Simulation summary

ωB97X-D3(BJ) gives the exit-channel complex of the gas-phase protolysis Ti(CH3CH(CH3)O)4 + CH3OH ⟶ Ti(CH3CH(CH3)O)3(CH3O) + CH3CH(CH3)OH (in the singlet electronic state) a r(H–O) for the bond made in the reaction of 0.97 Å and a Mayer bond index of the H-O bond that the reaction creates of 0.91.
ωB97X-V predicts that the transition state of the gas-phase protolysis Ni(dmap)2 + CH3OH → Ni(CH3O)(dmap) + Hdmap (singlet path; Hdmap: 1-dimethylamino-2-propanol, dmap: 1-dimethylamino-2-propoxide) (remark: spin-contaminated) has a forming H–O bond length of 1.14 Å and a Mayer bond order of the incipient H···O bond of 0.58.